crystal; space group; functional; product of resistivity and electron mean free path in the ab plane [10⁻¹⁶ Ω m²]; out-of-plane (c-axis) ρλ product [10⁻¹⁶ Ω m²]
TiPtCu2; P4/mmm; r2SCAN meta-GGA; 6.735; 9.330
tetragonal ZrAuAl2; P4/mmm, no. 123; r2SCAN meta-GGA; 14.17; 11.20